Relaxed structures from a DFT study of interstitial Fe at the 90° Shockley partial in Ge (Fd-3m)

They can include metastable forms and reference structures, such as a clean host or a free molecule. Learned potentials proposed many of the starting structures, and made any amorphous part.

The defect in the dipole's cell (FeGe576, charge +2, net moment 3.1 μB), relaxed in r2SCAN:
577
Lattice="19.6782 -19.7375 0.0104 21.9969 19.7375 -0.0297 0 0 16.0607" pbc="T T T"
Ge 20.504 -16.854 0.016
Ge 22.787 -16.02 0.013
Ge 15.735 -13.557 0.012
Ge 22.69 -13.561 0.008
Ge 18.054 -12.734 0.013
Ge 24.97 -12.701 0.004
Ge 11.008 -10.293 0.016
Ge 18.019 -10.266 0.007
Ge 24.937 -10.259 -0.001
Ge 20.341 -9.45 0.004
Ge 20.37 -6.986 0.004
Ge 15.729 -6.158 -0.001
Ge 22.694 -6.165 -0.003
Ge 29.549 -6.229 0.002
Ge 8.614 -6.144 0.008
Ge 29.556 -3.795 0.003
Ge 15.831 -3.688 0
Ge 22.799 -3.702 -0.002
Ge 3.834 -2.878 0.021
Ge 18.203 -2.879 -0.003
Ge 18.519 -0.426 0.005
Ge 1.134 0.416 0.034
Ge 35.525 2.845 0.002
Ge 7.673 2.916 -0.006
Ge 21.152 2.871 -0.003
Ge 14.358 3.018 0.013
Ge 30.618 3.585 0.037
Ge 23.498 3.702 -0.007
Ge 37.835 3.714 -0.004
Ge 16.661 3.763 -0.001
Ge 30.654 6.091 0.011
Ge 16.723 6.201 0.003
Ge 23.612 6.164 -0.005
Ge 33.002 6.938 -0.01
Ge 19.028 7.004 -0.005
Ge 25.953 6.974 -0.003
Ge 25.985 9.445 -0.005
Ge 19.051 9.454 -0.002
Ge 14.457 10.248 0.017
Ge 21.354 10.279 -0.009
Ge 28.317 10.261 0.007
Ge 14.432 12.684 0.043
Ge 21.319 12.739 -0.01
Ge 28.292 12.739 -0.006
Ge 16.72 13.504 -0.014
Ge 23.624 13.563 -0.012
Ge 23.527 16.025 -0.012
Ge 18.906 16.839 -0.017
Ge 31.853 -3.033 0.067
Ge 3.498 -0.413 0.083
Ge 7.951 0.448 0.072
Ge 13.924 0.641 0.272
Ge 32.265 -0.629 0.422
Ge 11.604 0.648 1.303
Ge 34.888 -0.57 1.831
Ge 11.043 3 1.839
Ge 12.197 -6.082 1.942
Ge 12.233 -3.578 1.873
Ge 24.332 0.407 1.928
Ge 8.716 7.062 1.935
Ge 17.049 -16.848 2.026
Ge 19.344 -16.012 2.025
Ge 19.233 -13.553 2.018
Ge 26.122 -13.529 1.996
Ge 14.51 -12.789 2.02
Ge 21.537 -12.732 2.013
Ge 14.501 -10.292 2.009
Ge 21.498 -10.273 2.009
Ge 28.371 -10.254 1.977
Ge 16.84 -9.461 2.017
Ge 30.688 -9.506 1.998
Ge 9.839 -9.435 2.024
Ge 23.802 -9.442 2.008
Ge 30.658 -7.087 2.002
Ge 16.872 -6.981 2.019
Ge 23.825 -6.989 2.006
Ge 9.844 -6.925 2.011
Ge 19.216 -6.17 2.013
Ge 26.135 -6.175 1.997
Ge 5.036 -3.689 2.034
Ge 19.323 -3.701 2.016
Ge 26.224 -3.72 1.998
Ge 35.276 -3.006 2.005
Ge 21.671 -2.876 2.002
Ge 28.535 -2.913 2.019
Ge 7.358 -2.827 2.042
Ge 14.676 -2.816 1.984
Ge 28.774 -0.451 1.952
Ge 21.961 -0.42 1.983
Ge 17.489 0.423 2.034
Ge 39.376 0.425 1.994
Ge 4.264 2.886 2.014
Ge 17.719 2.88 2.011
Ge 24.657 2.86 1.988
Ge 34.194 3.538 2.009
Ge 27.051 3.646 1.982
Ge 20.04 3.704 2.005
Ge 6.511 3.766 1.979
Ge 13.273 3.896 1.994
Ge 27.13 6.129 1.992
Ge 34.165 6.061 1.997
Ge 20.148 6.163 2.003
Ge 13.299 6.301 2.007
Ge 29.492 6.923 2.033
Ge 15.609 7.032 2.01
Ge 22.467 6.993 2.001
Ge 29.509 9.428 2.011
Ge 15.613 9.461 2.021
Ge 22.503 9.456 2.002
Ge 17.906 10.277 2.005
Ge 24.824 10.279 2
Ge 17.871 12.722 2.005
Ge 24.798 12.747 2
Ge 20.158 13.554 1.999
Ge 27.119 13.579 2.002
Ge 20.056 16.007 1.993
Ge 22.336 16.847 1.993
Ge 22.022 19.311 2.002
Ge 32.958 -6.328 2.104
Ge 32.994 -3.902 2.053
Ge 15.176 -0.385 2.082
Ge 4.672 0.434 2.089
Ge 31.738 2.773 2.106
Ge 7.086 -0.356 2.196
Ge 31.054 0.384 2.429
Fe 32.782 -1.483 2.537
Ge 11.74 -0.358 3.605
Ge 11.13 -2.766 3.908
Ge 27.635 0.388 3.927
Ge 35.872 0.38 3.904
Ge 9.889 3.851 3.861
Ge 9.872 6.274 3.919
Ge 20.514 -16.848 4.033
Ge 22.794 -16.01 4.031
Ge 15.734 -13.571 4.023
Ge 22.689 -13.558 4.022
Ge 18.053 -12.743 4.023
Ge 24.978 -12.73 4.014
Ge 11.007 -10.299 4.027
Ge 18.02 -10.277 4.02
Ge 24.936 -10.284 4.011
Ge 20.341 -9.459 4.016
Ge 27.23 -9.469 3.993
Ge 13.335 -9.426 4.008
Ge 20.371 -6.996 4.015
Ge 27.226 -7.04 4.004
Ge 13.349 -6.922 3.984
Ge 29.538 -6.311 4.01
Ge 22.689 -6.169 4.012
Ge 8.683 -6.056 4.029
Ge 15.711 -6.13 4.024
Ge 29.552 -3.902 4.002
Ge 22.793 -3.71 4.007
Ge 15.786 -3.648 4.032
Ge 8.671 -3.534 4.023
Ge 3.805 -2.887 4.031
Ge 18.179 -2.864 4.025
Ge 25.113 -2.888 4.001
Ge 3.478 -0.422 4.037
Ge 25.327 -0.43 3.98
Ge 38.247 -0.436 3.977
Ge 1.152 0.425 4.016
Ge 20.867 0.416 4.027
Ge 28.163 2.814 4.029
Ge 35.51 2.84 3.996
Ge 14.294 2.907 3.978
Ge 21.164 2.871 4.009
Ge 7.622 3.016 4.013
Ge 16.605 3.709 4.013
Ge 23.512 3.699 3.996
Ge 37.827 3.7 3.996
Ge 16.7 6.164 4.016
Ge 23.624 6.167 4.002
Ge 32.999 6.929 4.012
Ge 19.01 6.981 4.009
Ge 25.967 6.98 3.997
Ge 12.161 7.067 4.011
Ge 19.04 9.434 4.009
Ge 12.151 9.486 4.018
Ge 26.004 9.461 4.001
Ge 14.466 10.239 4.036
Ge 21.343 10.268 4.009
Ge 28.342 10.295 4.01
Ge 21.31 12.727 4.008
Ge 28.34 12.792 4.003
Ge 16.73 13.514 4.027
Ge 23.613 13.553 4.005
Ge 23.507 16.012 4
Ge 18.914 16.842 4.005
Ge 36.346 -3.783 4.051
Ge 18.497 -0.41 4.082
Ge 14.034 0.445 4.061
Ge 30.611 3.574 4.14
Ge 30.647 6.082 4.074
Ge 14.457 12.665 4.085
Ge 31.781 -3.014 4.228
Ge 8.049 0.628 4.299
Ge 31.195 -0.618 4.768
Ge 10.359 0.637 5.34
Ge 28.852 -0.658 5.748
Ge 10.922 2.979 5.869
Ge 17.027 -16.857 6.041
Ge 19.329 -16.023 6.04
Ge 19.225 -13.562 6.035
Ge 26.122 -13.511 6.037
Ge 14.556 -12.735 6.029
Ge 21.529 -12.742 6.031
Ge 14.526 -10.258 6.013
Ge 21.488 -10.284 6.027
Ge 28.382 -10.261 5.997
Ge 23.792 -9.461 6.018
Ge 30.683 -9.465 6.032
Ge 9.837 -9.442 6.035
Ge 16.858 -9.445 6.024
Ge 16.887 -6.975 6.02
Ge 23.807 -7.013 6.02
Ge 30.676 -7.043 6.041
Ge 9.844 -6.937 6.033
Ge 19.227 -6.167 6.021
Ge 26.112 -6.213 6.012
Ge 12.191 -6.09 6.008
Ge 26.167 -3.778 6.011
Ge 5.019 -3.71 6.028
Ge 19.336 -3.705 6.02
Ge 12.22 -3.588 5.983
Ge 28.474 -3.04 5.999
Ge 21.682 -2.875 6.016
Ge 35.192 -2.916 6.031
Ge 7.321 -2.822 6.019
Ge 21.973 -0.421 6.029
Ge 34.915 -0.449 5.969
Ge 24.302 0.425 6.008
Ge 39.392 0.419 5.978
Ge 4.271 2.9 6.029
Ge 17.705 2.873 6.024
Ge 24.632 2.877 6.015
Ge 13.233 3.739 5.995
Ge 20.036 3.696 6.014
Ge 27.004 3.688 6.013
Ge 34.323 3.676 6.031
Ge 6.522 3.791 6.042
Ge 13.268 6.185 6.003
Ge 20.145 6.159 6.016
Ge 27.111 6.158 6.016
Ge 34.233 6.151 6.015
Ge 8.732 7.044 5.954
Ge 15.575 6.985 6.024
Ge 22.469 6.982 6.011
Ge 29.465 6.964 6.046
Ge 15.596 9.426 6.041
Ge 22.502 9.446 6.014
Ge 29.499 9.453 6.025
Ge 17.899 10.241 6.019
Ge 24.824 10.265 6.011
Ge 17.877 12.685 6.021
Ge 24.793 12.733 6.009
Ge 20.156 13.551 6.016
Ge 27.111 13.561 6.01
Ge 20.067 16.01 6.015
Ge 22.349 16.85 6.012
Ge 22.064 19.32 6
Ge 32.975 -6.27 6.088
Ge 14.631 -2.815 6.064
Ge 6.804 -0.385 6.129
Ge 4.502 0.432 6.07
Ge 17.317 0.428 6.091
Ge 31.997 2.816 6.132
Ge 32.982 -3.846 6.156
Ge 14.892 -0.347 6.2
Ge 32.64 0.41 6.433
Ge 10.227 -0.391 7.619
Ge 27.917 0.353 7.849
Ge 10.853 -2.803 7.915
Ge 36.045 0.384 7.949
Ge 9.891 3.839 7.909
Ge 20.509 -16.852 8.049
Ge 22.791 -16.017 8.045
Ge 15.735 -13.559 8.043
Ge 22.695 -13.557 8.039
Ge 18.054 -12.734 8.043
Ge 24.975 -12.694 8.035
Ge 11.007 -10.292 8.045
Ge 18.019 -10.266 8.038
Ge 24.945 -10.251 8.03
Ge 13.344 -9.451 8.023
Ge 20.34 -9.45 8.034
Ge 27.247 -9.436 8.004
Ge 13.375 -6.964 7.999
Ge 20.369 -6.986 8.034
Ge 27.264 -6.996 8.019
Ge 15.728 -6.158 8.03
Ge 22.693 -6.165 8.029
Ge 29.572 -6.196 8.041
Ge 8.613 -6.143 8.038
Ge 29.609 -3.751 8.046
Ge 36.336 -3.797 8.014
Ge 8.53 -3.667 8.028
Ge 15.83 -3.688 8.03
Ge 22.798 -3.702 8.028
Ge 18.201 -2.879 8.027
Ge 25.129 -2.879 8.017
Ge 18.517 -0.425 8.037
Ge 25.499 -0.433 7.95
Ge 38.349 -0.434 7.999
Ge 20.849 0.418 8.016
Ge 28.205 2.818 7.978
Ge 35.53 2.824 8.039
Ge 7.673 2.916 8.025
Ge 21.151 2.871 8.027
Ge 14.359 3.017 8.043
Ge 23.497 3.703 8.024
Ge 37.832 3.712 8.029
Ge 16.661 3.762 8.029
Ge 30.65 6.095 8.038
Ge 16.723 6.199 8.032
Ge 23.611 6.165 8.025
Ge 9.864 6.26 7.963
Ge 32.998 6.941 8.018
Ge 12.164 7.033 8.005
Ge 19.029 7.003 8.026
Ge 25.952 6.975 8.026
Ge 25.985 9.445 8.025
Ge 12.158 9.454 8.011
Ge 19.052 9.452 8.03
Ge 14.459 10.25 8.047
Ge 21.355 10.278 8.022
Ge 28.317 10.262 8.035
Ge 21.321 12.736 8.023
Ge 28.292 12.74 8.024
Ge 16.724 13.504 8.015
Ge 23.626 13.562 8.02
Ge 23.529 16.023 8.02
Ge 18.907 16.835 8.018
Ge 3.835 -2.878 8.053
Ge 3.505 -0.413 8.12
Ge 1.147 0.418 8.076
Ge 7.95 0.448 8.103
Ge 30.618 3.593 8.06
Ge 14.436 12.683 8.083
Ge 31.917 -2.979 8.173
Ge 13.924 0.64 8.302
Ge 32.489 -0.639 8.701
Ge 11.604 0.647 9.333
Ge 34.791 -0.632 9.768
Ge 12.233 -3.577 9.904
Ge 11.043 2.999 9.869
Ge 19.233 -13.554 10.048
Ge 26.123 -13.528 10.027
Ge 14.505 -12.791 10.048
Ge 21.537 -12.732 10.043
Ge 14.5 -10.294 10.039
Ge 21.499 -10.272 10.039
Ge 28.374 -10.252 10.008
Ge 16.838 -9.461 10.047
Ge 30.689 -9.501 10.026
Ge 23.803 -9.441 10.038
Ge 30.68 -7.082 10.031
Ge 16.871 -6.981 10.049
Ge 23.828 -6.988 10.035
Ge 9.844 -6.924 10.041
Ge 19.215 -6.17 10.043
Ge 26.137 -6.172 10.026
Ge 12.197 -6.082 9.972
Ge 19.322 -3.701 10.046
Ge 26.228 -3.718 10.026
Ge 35.222 -3.021 10.035
Ge 21.669 -2.875 10.032
Ge 14.676 -2.816 10.015
Ge 28.788 -0.45 9.973
Ge 21.96 -0.419 10.016
Ge 24.331 0.408 9.964
Ge 39.374 0.423 10.028
Ge 4.266 2.887 10.046
Ge 17.719 2.881 10.042
Ge 24.655 2.862 10.018
Ge 34.173 3.537 10.028
Ge 27.049 3.648 10.012
Ge 20.04 3.704 10.037
Ge 6.512 3.767 10.01
Ge 13.273 3.895 10.024
Ge 27.129 6.131 10.022
Ge 34.16 6.059 10.021
Ge 20.148 6.163 10.035
Ge 13.299 6.3 10.037
Ge 15.61 7.03 10.039
Ge 22.467 6.993 10.032
Ge 8.716 7.063 9.965
Ge 29.508 9.432 10.04
Ge 15.613 9.458 10.05
Ge 22.503 9.456 10.034
Ge 17.906 10.276 10.036
Ge 24.824 10.278 10.031
Ge 17.869 12.722 10.037
Ge 24.799 12.746 10.031
Ge 20.157 13.553 10.031
Ge 27.119 13.578 10.033
Ge 20.059 16.006 10.024
Ge 22.338 16.847 10.025
Ge 22.022 19.31 10.038
Ge 17.049 -16.85 10.055
Ge 19.344 -16.013 10.056
Ge 9.838 -9.433 10.053
Ge 32.968 -6.288 10.124
Ge 5.038 -3.69 10.066
Ge 28.54 -2.913 10.057
Ge 7.359 -2.828 10.073
Ge 15.176 -0.385 10.114
Ge 4.675 0.434 10.125
Ge 17.488 0.423 10.066
Ge 31.71 2.771 10.131
Ge 29.488 6.929 10.06
Ge 32.959 -3.866 10.169
Ge 7.087 -0.357 10.23
Ge 31.08 0.365 10.4
Ge 11.74 -0.358 11.636
Ge 11.13 -2.766 11.939
Ge 35.77 0.36 11.863
Ge 9.889 3.85 11.89
Ge 9.872 6.273 11.949
Ge 15.727 -13.578 12.05
Ge 24.977 -12.731 12.044
Ge 18.018 -10.28 12.049
Ge 24.934 -10.286 12.041
Ge 20.339 -9.46 12.046
Ge 27.228 -9.471 12.022
Ge 13.334 -9.425 12.037
Ge 20.371 -6.997 12.044
Ge 27.226 -7.043 12.032
Ge 13.349 -6.921 12.014
Ge 29.536 -6.314 12.031
Ge 22.689 -6.168 12.04
Ge 29.563 -3.909 12.038
Ge 22.793 -3.709 12.035
Ge 25.113 -2.885 12.026
Ge 25.345 -0.428 12.008
Ge 38.182 -0.438 11.976
Ge 27.659 0.382 11.96
Ge 35.49 2.832 12.008
Ge 14.294 2.907 12.009
Ge 21.165 2.872 12.041
Ge 7.622 3.015 12.044
Ge 16.605 3.71 12.044
Ge 23.513 3.698 12.028
Ge 37.813 3.691 12.02
Ge 16.7 6.165 12.047
Ge 23.624 6.167 12.034
Ge 32.998 6.932 12.037
Ge 19.009 6.981 12.04
Ge 25.968 6.981 12.028
Ge 12.16 7.066 12.04
Ge 19.039 9.435 12.04
Ge 12.151 9.484 12.045
Ge 26.004 9.461 12.033
Ge 21.343 10.268 12.041
Ge 28.342 10.295 12.042
Ge 21.309 12.727 12.039
Ge 28.341 12.791 12.035
Ge 23.613 13.552 12.036
Ge 23.508 16.011 12.031
Ge 18.906 16.847 12.029
Ge 20.513 -16.849 12.063
Ge 22.793 -16.011 12.062
Ge 22.688 -13.559 12.052
Ge 18.047 -12.748 12.052
Ge 11.006 -10.297 12.055
Ge 8.684 -6.056 12.06
Ge 15.711 -6.13 12.054
Ge 36.339 -3.775 12.064
Ge 15.786 -3.648 12.062
Ge 8.672 -3.535 12.054
Ge 3.806 -2.888 12.062
Ge 18.18 -2.863 12.055
Ge 3.475 -0.423 12.071
Ge 18.497 -0.409 12.114
Ge 1.147 0.424 12.05
Ge 14.033 0.445 12.092
Ge 20.868 0.416 12.06
Ge 28.158 2.814 12.058
Ge 30.642 6.094 12.101
Ge 14.466 10.236 12.064
Ge 14.45 12.657 12.094
Ge 16.719 13.518 12.053
Ge 31.793 -3.009 12.175
Ge 30.596 3.593 12.155
Ge 8.051 0.627 12.331
Ge 31.213 -0.66 12.678
Ge 10.36 0.637 13.371
Ge 28.915 -0.651 13.767
Ge 10.923 2.979 13.899
Ge 14.526 -10.256 14.043
Ge 28.379 -10.265 14.025
Ge 23.79 -9.462 14.047
Ge 23.807 -7.012 14.048
Ge 26.112 -6.21 14.038
Ge 12.191 -6.09 14.038
Ge 26.167 -3.772 14.037
Ge 12.22 -3.588 14.013
Ge 28.469 -3.03 14.014
Ge 21.684 -2.875 14.046
Ge 35.17 -2.928 14.047
Ge 7.321 -2.823 14.05
Ge 34.905 -0.462 13.988
Ge 24.314 0.423 14.036
Ge 39.342 0.413 13.989
Ge 24.634 2.876 14.047
Ge 13.233 3.74 14.026
Ge 20.036 3.696 14.045
Ge 27.006 3.689 14.044
Ge 34.321 3.686 14.049
Ge 13.267 6.186 14.033
Ge 20.145 6.159 14.047
Ge 27.112 6.158 14.047
Ge 34.232 6.159 14.041
Ge 8.731 7.041 13.983
Ge 22.469 6.982 14.042
Ge 22.502 9.446 14.045
Ge 17.897 10.245 14.049
Ge 24.824 10.265 14.042
Ge 17.871 12.689 14.046
Ge 24.793 12.733 14.04
Ge 20.151 13.554 14.045
Ge 27.111 13.56 14.041
Ge 20.064 16.014 14.038
Ge 22.346 16.851 14.039
Ge 22.033 19.319 14.022
Ge 17.018 -16.859 14.064
Ge 19.322 -16.027 14.068
Ge 19.22 -13.565 14.064
Ge 26.12 -13.513 14.066
Ge 14.556 -12.734 14.057
Ge 21.526 -12.744 14.061
Ge 21.487 -10.285 14.057
Ge 30.681 -9.472 14.059
Ge 9.838 -9.443 14.066
Ge 16.859 -9.444 14.054
Ge 30.67 -7.052 14.061
Ge 16.888 -6.975 14.05
Ge 9.844 -6.937 14.064
Ge 32.971 -6.282 14.104
Ge 19.228 -6.167 14.051
Ge 32.958 -3.861 14.118
Ge 5.019 -3.71 14.059
Ge 19.338 -3.704 14.05
Ge 14.631 -2.815 14.095
Ge 21.981 -0.421 14.059
Ge 4.503 0.431 14.1
Ge 17.317 0.428 14.122
Ge 4.27 2.899 14.059
Ge 17.705 2.873 14.055
Ge 31.984 2.855 14.143
Ge 6.522 3.789 14.072
Ge 15.574 6.986 14.056
Ge 29.465 6.964 14.08
Ge 15.595 9.427 14.07
Ge 29.5 9.453 14.058
Ge 6.805 -0.385 14.159
Ge 14.892 -0.347 14.231
Ge 32.624 0.445 14.303
Ge 10.229 -0.391 15.65
Ge 10.853 -2.803 15.945
Ge 27.939 0.346 15.865
Ge 9.891 3.839 15.94
Ge 27.238 -9.45 16.033
Ge 13.376 -6.964 16.029
Ge 27.244 -7.014 16.047
Ge 36.338 -3.796 16.018
Ge 25.131 -2.88 16.046
Ge 25.513 -0.435 15.98
Ge 38.324 -0.431 16.033
Ge 20.851 0.417 16.044
Ge 36.013 0.404 15.969
Ge 28.206 2.812 16.009
Ge 9.864 6.26 15.993
Ge 12.163 7.032 16.036
Ge 12.156 9.454 16.04
Ge 13.345 -9.452 16.053
Ge 8.53 -3.668 16.058
